Hf3Zr2C2N3 in R3m (+1.6% biaxial strain in the (0001) plane, other dimensions held) was studied in PET-OMAD-S (machine-learned potential), where its E_strain equals 10.18 meV/atom and its average in-plane stress (tensile positive) equals 8.298 GPa. TiAs in Fm-3m (-1.5% biaxial strain in the (001) plane) was studied in PET-OMat-S (machine-learned potential), where its mean atomic volume equals 17.1 Å³ per atom. Within GGA-PBEsol, PtCu5Sn6 in C2/m is found to have a mean atomic volume of 18.6 Å³ per atom. Within RPBE, CdMgNa₂ in P6₃/mmc is found to have a mean atomic volume of 30.5 Å³ per atom.